crystal, system, functional, remark, number of the slab's bonds left broken
dimerized Si(100) (2×1) with a single Br chemisorbed on every dimer atom, "one impact of a neutral 25 eV Ar atom, incident along the normal, aimed at a point 0.1 Å from the highest atom, which is Br, on a line that passes 0.10 Å from Br 2.1 Å above the top and 0.70 Å from Si at the top, slab at 0 K", r2SCAN molecular dynamics, "not checked against measurements; one trajectory, not a mean", 0.00
bare W(100), "one impact of a neutral 25 eV He atom, incident along the normal, on a line that passes 1.08 Å from W at the top and 1.44 Å from W 1.5 Å below the top, slab at 0 K", r2SCAN molecular dynamics, "not checked against measurements; one trajectory, not a mean", 0.00
(0001) plane of graphite, "one impact of a neutral 14 eV Ar atom, angle to normal: 60°, impact parameters: 1.38 Å and 1.31 Å (two top-layer C atoms), slab temperature: 0 K", r2SCAN molecular dynamics, "not checked against measurements; one trajectory, not a mean", 0.00
clean monoclinic HfO2(-111) surface, "one impact of a neutral 15 eV Ar atom, incident along the normal, aimed at a point 0.1 Å from the highest Hf atom, on a line that passes 1.69 Å from O at the top and 0.10 Å from Hf 0.9 Å below the top, slab at 0 K", r2SCAN molecular dynamics, "not checked against measurements; one trajectory, not a mean", 0.00
pristine platinum (111) surface, "one impact of a neutral 14.3 eV Xe atom, angle to normal: 45°, impact parameters: 1.31 Å and 1.61 Å (two top-layer Pt atoms), slab temperature: 0 K", r2SCAN molecular dynamics, "not checked against measurements; one trajectory, not a mean", 0.00